| Crystal | Space group | System | Theory | Result |
|---|---|---|---|---|
| (010) Ga5AlP6 surface | Cm | slab thickness = 11.7 Å | GLLB-SC | calculated smallest direct gap 2.634 eV |
| (010) ordered Ge0.5Si0.5O2 surface | Cmmm | slab thickness = 6.2 Å | PBE+D3 | calculated band gap 2.32 eV |